Computed values

Compound, System, Functional, Fermi-referenced Rh 3d5/2 XPS binding energy calibrated to a single measured peak [eV], Rh 3d5/2 binding energy shift relative to the substrate peak [eV]
clean Rh(111) surface, "surface Rh atom (bonded to 9 Rh, and to O of the adsorbate; 0.1 Å above the adsorbate-free surface's top heavy atom; one of 3 alike) beside intact adsorbed O2, adsorption density 1.01 nm⁻²", PBEsol ΔSCF on r²SCAN+rVV10 geometries, 307.02, -0.20